Simulation summary

We ran RPBE ΔSCF on r2SCAN+rVV10 geometries on a C atom (in C14H20HfO; bonded to 3 C, and to Mo of the surface) of reacted Hf(MeCp)2Me(OMe) (rearranged) on bare (110)-oriented molybdenum surface (surface concentration Γ = 0.65 nm⁻²) (remark: its lab check passed, but had no case like this; other products may be lower) and found that its C 1s core-level binding energy relative to EF (calibrated against one experimental peak) is 283.96 eV.

We ran DD-r2SCAN on the Ni interstitial in m-HfO₂ (N↑ − N↓ equivalent to 1 μB at q = +3 and 0 μB at q = +2) (remark: such values missed their lab check) and found that its reorganisation energy λ for q = +3, starting at the q = +2 equilibrium geometry is 0.85 eV, its SHR in charge state +3, from the geometry of charge state +2 is 23, its energy of the effective phonon mode at charge +3, 1D configuration coordinate for the +3/+2 transition is 29 meV, its reorganisation energy λ for q = +2, starting at the q = +3 equilibrium geometry is 0.95 eV, its SHR in charge state +2, from the geometry of charge state +3 is 23 and its energy of the effective phonon mode at charge +2, 1D configuration coordinate for the +3/+2 transition is 33 meV.

When an ordered monolayer of the aminosilane C12H29NSi (O-H* + R-SiMe2(NMe2) → O-SiMe2R* + HNMe2, R = octyl) on Si(111), with one OH on each top Si atom (2.23 molecules per nm², 2 per cell) is calculated with BEEF-vdW on rev-vdW-DF2 geometries (remark: this kind of calculation missed its lab check; such changes were mostly too negative), the work function shift ΔΦ on coating (vacuum-level step, excluding band bending) is -0.11 eV.

When chlorine substituting for oxygen in amorphous gallium zinc oxide with Ga:Zn = 2:1 (original local environment of the O site: 2 Ga at 1.94 and 2.13 Å, 2 Zn at 1.97 and 1.98 Å) is calculated with DFT (r2SCAN) (remark: a learned potential made the glass; not checked against measurements; one site in one model), the Fermi level, counted upwards from the conduction band minimum, at which the ion takes two electrons and parts into a neutral O vacancy and a distant ion (charge +1) is 0.17 eV.

We ran DFT (r2SCAN) on an ordered alloy with Ga on 1 of 16 Ge sites in Ge [Fd3̄m] (cell formula Ge₁₅Ga, SG R3m, charge 0, tensile axis [111], other σij = 0) and found that its true stress at 1% tensile strain is 1.26 GPa, its true stress at 2.5% tensile strain is 3.14 GPa, its true stress at 5% tensile strain is 6.10 GPa, its true stress at 7.5% tensile strain is 8.73 GPa, its true stress at 10% tensile strain is 11.0 GPa and its true stress at 12.5% tensile strain is 12.9 GPa.

When an In atom (bonded to 6 O; 3.68 Å from the defect) at an O vacancy with one H 2.1 Å away (charge -1; as H on metal; the missing O was bonded to 3 In; the metals nearest to the vacant site are In at 1.6 Å, In at 1.8 Å, In at 2.1 Å, In at 3.6 Å and In at 3.8 Å) in a-In₂O₃ is calculated with DFT (r2SCAN) (remark: such values missed their lab check, which had only other elements; a learned potential made the glass; it may ionize in a larger cell; metals trap two of the electrons, and in HSE06 such forms are almost never as stable as charge +1), the ¹¹⁵In C_Q is 160 MHz and the EFG tensor asymmetry is 0.81.

When hydrolysis of the Si–O bond in the SiGe cluster model SiH(GeH₃)₂-OH by H2O in aqueous solution (microsolvated by 3 additional waters, in pure water, associative channel) is calculated with ωB97M-V/C-PCM//B3LYP-D4 (remark: this method missed its lab check; the change with temperature is unreliable), the log10 of the Eyring rate constant per bond (s⁻¹) in pure water at 80 °C is -2.9 and the log10 of the Eyring rate constant per bond (s⁻¹) in pure water at 160 °C is -1.6.

When the ligand transfer F* + SiCl(CH3)3 → Cl* + SiF(CH3)3, which hands Cl to a top Zr atom (originally bonded to 5 F and 3 O) on F-covered monoclinic ZrO₂(1̄11), 18.0 F atoms/nm² (surface area of 1.33 nm² per cell) is calculated with ωB97M-V//r2SCAN+rVV10 (remark: not checked against measurements; the starting site has a lower form; the surface is metastable, as it has a lower form), the energy of adsorption before the reaction step (negative if bound) is -0.66 eV, the energy of the adsorbed product state with respect to the separated reactants is -0.66 eV and the reaction energy with the surface in its lowest-energy configuration found, separated reactants to separated products is 0.02 eV.

We ran PBEsol on rescaled r2SCAN geometries on cleavage through a sheet of Ag on Ru sites in the (0001) plane of Ru [P63/mmc] (3.95 Ag per nm² or 1 per 4 primitive cells of the plane, neutral cell, cut between atomic planes 2.13 Å apart) (remark: the same calculation in r2SCAN missed its lab check) and found that its change in relaxed cleavage energy per silver atom (energy of segregation from the crystal to the cleaved surface, negative means embrittlement) is -1.74 eV and its change in relaxed work of separation ΔW_sep/W_sep,0 relative to the pure crystal is -18.1 %.

When the Cr interstitial in trigonal FOY is calculated with DFT (r2SCAN), the distance between Cr and its nearest neighbor O in the -1 charge state is 2.17 Å.

When Ca replacing Ga in beta-Ga₂O₃ [C2/m] (gallium site having 6 oxygen neighbours, mean distance 2.00 Å, excess of spin-up over spin-down worth 1 μB at charge 0 and 0 μB at charge -1) is calculated with hybrid DFT (HSE06) (remark: such energies were too low in their lab check), the vertical luminescence energy for conduction-band electron capture, initial defect charge 0 is 2.12 eV.

We ran r2SCAN-D4/SMD//B3LYP-D4 with no outer waters on the aqueous conversion of [La(C2H7O7P2)(H2O)7]²⁺ (capped square antiprismatic, singlet, ligand bound by 2 phosphoryl O, protonated at alcohol O and phosphoryl O ×3) to [La(C2H7O7P2)(H2O)8]²⁺ (capped square antiprismatic, singlet, ligand bound by 1 phosphoryl O, protonated at alcohol O and phosphoryl O ×3) (balanced by liquid water; ligand, in any protonation state: 1-hydroxyethane-1,1-diphosphonate) (remark: not checked against measurements) and found that its Gibbs energy change under standard-state conditions at 25 °C is 16.5 kJ mol⁻¹.

When an oxygen divacancy in monoclinic GaInO₄Zn [P2/m] (Ga and Zn ordered in rows, charge +1, spin 1/2, on the O site with 3 In and 1 Zn at a mean 2.12 Å and the O site with 3 In and 1 Zn at a mean 2.12 Å, about C2h symmetry, nucleus: Ga with 5 O at 1.88 to 2.15 Å, 3.62 Å from the atom with the most spin, mean of 4 alike) is calculated with DD-PBE0 on HSE06 geometries (remark: this charge is never the stable one), the CQ(⁶⁹Ga) is 8.46 MHz and the spin-up minus spin-down electron count in the atom's Voronoi cell is 0.001 electrons.

When Ta replacing Al in wurtzite AlN [P6₃mc] (charge -1, spin 3/2, about Cs symmetry, nucleus: Ta with 5 N at 2.08 to 2.79 Å, part of the defect and with the most spin) is calculated with DD-PBE0 on HSE06 geometries (remark: transition-metal guests' couplings missed their lab check; sensitive to the k-mesh; much of the isotropic part may be the PAW potential's error; the PAW potential made test molecules' isotropic parts too large; rough, as it's sensitive to the k-mesh; the orbital term is left out, and may be large; the isotropic part lacks core polarization), the isotropic hyperfine coupling constant of ¹⁸¹Ta is -132 MHz.

We ran rev-vdW-DF2 on Cu(CH3N(CH3)CH2C(CH3)O) adsorbed on Al/Cu-terminated θ-CuAl2(101) and found that its intramolecular C–O bond length of the adsorbed species is 1.46 Å, its intramolecular Cu–N bond length of the adsorbed species is 2.09 Å and its max. C-N bond length (adsorbate) is 1.50 Å.

When a short-circuited W(110)/wurtzite Zn₀.₆₇Mg₀.₃₃O(0001)/W(110) capacitor (8 cation planes thick, ordered alloy with zigzag chains of the rarer cation, bcc W strained to fit the film, single domain, planes counted from the interface that the polarization points away from) is calculated with r2SCAN+rVV10 (remark: not checked against measurements; the electrode is strained by up to 5.7%; an interface reacted), the mean QTAIM charge of the cations in cation plane 1 is 1.15 e, the mean QTAIM charge of the cations in cation plane 2 is 1.39 e, the mean QTAIM charge of the cations in cation plane 3 is 1.40 e, the mean QTAIM charge of the cations in cation plane 4 is 1.40 e, the mean QTAIM charge of the cations in cation plane 5 is 1.40 e and the mean QTAIM charge of the cations in cation plane 6 is 1.40 e.

When an O atom (of a hydroxyl; neighbours Ga at 1.86 Å (which has 4 O), Zn at 2.16 Å (4 O), Zn at 2.20 Å (4 O); H at 1.046 Å; 1.05 Å from the defect) at interstitial H (charge -1; as a hydroxyl; nearest metals Ga at 2.3 Å, Zn at 2.4 Å, Zn at 2.6 Å, Zn at 2.7 Å and Zn at 2.9 Å) in amorphous Ga-Zn-O with Ga:Zn = 1:1 is calculated with LAK ΔSCF on r2SCAN geometries (remark: a learned potential made the glass; metals trap two of the electrons; without the cell's charged background, about 0.2 eV higher per unit of positive charge), the O 1s core-level binding energy shift relative to the O average in the defect-free film is 1.14 eV.

We ran r2SCAN ΔSCF on r2SCAN+rVV10 geometries on a surface Al atom (bonded to 3 O, and to Cl of the adsorbate; 0.3 Å below the adsorbate-free surface's top heavy atom) beside intact adsorbed SiH2Cl2 on bare amorphous Al2O3 (coverage 0.90 per nm²) (remark: its lab check passed, but had no case like this; one small patch, and a learned potential made the glass; its calibration, in a metal, may not carry over; at best metastable, as a reacted form is lower) and found that its Al 2p3/2 binding energy (referenced to the vacuum level of the adsorbate-free surface, calibrated to one measured line) is 79.69 eV.

We ran HISS on fluorine substituting for oxygen in amorphous indium zinc oxide with In:Zn = 1:2 (O site, first shell in the undefected cell: 2 Zn at 1.95, 2.03 Å + 2 In at 2.12, 2.51 Å) (remark: a learned potential made the glass; not checked against measurements; one site in one model) and found that its Fermi level, counted upwards from the conduction band minimum, at which the ion takes two electrons and parts into a neutral O vacancy and a distant ion (charge +1) is 0.33 eV.

When [WF₅(OH)]⁻(aq) (six-coordinate octahedral, total spin 1/2) is calculated with ωB97M-V/SMD//B3LYP-D4 with 12 explicit outer waters (remark: a species often fell apart among outer waters), the total IAO charge on the outer water molecules is -0.14 e.

When the B_Si–H complex near the Si(001)/HfO₂ interface (d = 0.0 Å from interface 1 (upper Si(001)/a-HfO₂ interface) into amorphous HfO₂) is calculated with DFT (r2SCAN) (remark: one site in one model; the passivant doesn't stay bonded at the defect; not checked against measurements), the ΔE_rxn for passivation (ref. molecular H₂, EF at Si midgap, neg. = exothermic) is -0.61 eV.

When Ni replacing B in c-BN (N↑ − N↓ equivalent to 2 μB at q = +1 and 3 μB at q = 0) is calculated with HSE06 + one-dimensional multiphonon theory (remark: the carrier changes its orbital on the way; from an extrapolated curve; such values missed their lab check badly, and real capture can be far faster), the σp(T = 300 K) for direct multiphonon capture of a hole at a defect of charge 0 is 9.8e-15 cm², the σp(T = 150 K) for direct multiphonon capture of a hole at a defect of charge 0 is 1.4e-14 cm², the σp(T = 450 K) for direct multiphonon capture of a hole at a defect of charge 0 is 7.6e-15 cm², the direct multiphonon rate coefficient for hole capture at T = 300 K into the defect with initial charge q = 0 is 1.1e-07 cm³/s and the local Arrhenius activation energy of the cross-section for capturing a hole at charge 0, near 300 K is -0.02 eV.

When a C atom (bonded to 3 H and Si; one of 3 alike) of intact adsorbed SiMe3(NMe2) on clean GaN(101̄0) surface (surface concentration Γ = 1.01 nm⁻²) is calculated with PBEsol ΔSCF on r2SCAN+rVV10 geometries (remark: its lab check passed, but had no case like this; at best metastable, as a reacted form is lower), the C 1s binding energy (referenced to the vacuum level of the adsorbate-free surface, calibrated to one measured line) is 289.35 eV.

When interstitial H near the amorphous SiO₂/β-Ga₂O₃(2̄01) interface (z = 5.9 Å into a-SiO₂ (z = 0 at interface 2), nearest bonded atoms 1 O at q = +1 and 1 Si at q = -1) is calculated with hybrid DFT (HSE06) (remark: one site in one model; includes a wider rearrangement of the stack; not converged with the cell's size; its depth differs with its charge; this method missed its lab check), the ε(+1/-1) above the β-Ga₂O₃ valence band maximum is 3.42 eV, the transition level below conduction band of β-Ga2O3 (+1/-1) is 0.77 eV, the (+1/-1) charge transition level above the VBM of amorphous SiO₂ is 3.96 eV and the conduction band minimum of amorphous SiO₂ minus the (+1/-1) charge transition level is 3.51 eV.

When cleavage on the (210) plane of cubic OSr [Fm3̄m] (cleaved between atomic layers 1.15 Å apart, each surface terminated by both Sr and O) is calculated with r2SCAN+rVV10 on r2SCAN geometries (remark: not checked against measurements; may depend on the slab's thickness), the relaxed W_sep (1×1 cell, total for the two surfaces) is 2.26 J m-2.

When S replacing As next to the Ga vacancy in zinc-blende AsGa [F4̄3m] (charge 0, spin 1, about Cs symmetry, nucleus: S with 3 Ga at 2.37 Å, part of the defect, 4.01 Å from the atom with the most spin) is calculated with DD-PBE0 on HSE06 geometries (remark: the ground state is unsure; the isotropic part lacks core polarization), the ³³S Fermi contact hyperfine coupling is -0.32 MHz and the dipolar part T of the ³³S hyperfine tensor (A∥ = A_iso + 2T) is -0.27 MHz.

When S replacing O next to the Si vacancy in α-quartz O₂Si (charge +1, spin 1/2, about C1 symmetry, nucleus: O with 1 S at 1.57 Å and 1 Si at 1.66 Å, 1.57 Å from the atom with the most spin) is calculated with PBEsol on HSE06 geometries (remark: this charge is never the stable one), the isotropic part of the ¹⁷O hyperfine tensor is 0.20 MHz, the ¹⁷O anisotropic hfi parameter (A∥ − a)/2 is -11.2 MHz, the quadrupolar coupling constant χ of oxygen-17 is -8.38 MHz and the spin-up minus spin-down electron count in the atom's Voronoi cell is 0.066 electrons.

We ran r2SCAN+rVV10 on a shorted FeCAP made of (001)-oriented Pca21 Hf₀.₅Zr₀.₅O₂ and Mo(110) electrodes (8 cation planes thick, ordered alloy, bcc Mo strained to fit the film, abrupt single-domain model, polarization counted from cubic fluorite, with 1/2 N added for each outermost cation at its top interface, at the bottom electrode) (remark: this method missed its lab check; includes any change in the interface's bonding) and found that its ferroelectric modulation of the electron barrier height (polarisation away from minus towards the electrode) is -0.02 eV and its effective charge-screening length l_eff is -0.001 Å.

We ran rev-vdW-DF2 on r2SCAN+rVV10 geometries on an isolated B atom on free-standing pristine single-layer 1H-MoS₂ (remark: barely checked against measurements) and found that its E_ads at the preferred site (vs. isolated atom, > 0 if bound) is 2.68 eV.

We ran r2SCAN+rVV10//rev-vdW-DF2 on the reaction Ni(tmeda)* → Ni* + tmeda* on Al-terminated NiAl(100) (tmeda: tetramethylethylenediamine) (remark: the same calculation in rev-vdW-DF2 missed its lab check) and found that its activation barrier relative to the adsorbed reactant is 0.92 eV.

When an As atom (bonded to 1 Al at 2.33 Å and 2 Ga at 2.38 to 2.41 Å; 3.8 Å from the defect's centre; 1.1 Å into the GaAs from the interface) at an As dangling bond (backed by two Ga) (charge -1; 0.5 Å into the GaAs from the interface) in a stack of Al₂O₃-covered, arsenic-terminated GaAs(001) is calculated with PBEsol ΔSCF on HSE06 geometries (remark: atoms' shifts narrowly missed their lab check; one small model of the interface), the ΔBE(As 3d) vs. the interior average of defect-free GaAs is -0.91 eV, the As 3d ΔBE (initial-state part, ref. mean BE inside GaAs without the defect) is -1.05 eV and the contribution of final-state effects to the arsenic 3d XPS peak shift from the mean position inside the GaAs without the defect is 0.14 eV.

We ran transition-state theory with Eckart tunneling on ωB97M-V//ωB97X-D3(BJ) on the gas-phase ligand-exchange reaction Nb(CH₃)₃Cl₂ + SiH₃N(CH₃)₂ → Nb(N(CH₃)₂)(CH₃)₃Cl + SiH₃Cl (remark: not checked against measurements) and found that its log10 of the reaction efficiency k/k_coll at 100 °C in the high-pressure limit is -15.9, its log10 of the reaction efficiency k/k_coll at 200 °C in the high-pressure limit is -14.0, its log10 of the reaction efficiency k/k_coll at 300 °C in the high-pressure limit is -12.7 and its log10 of the reaction efficiency k/k_coll at 400 °C in the high-pressure limit is -11.8.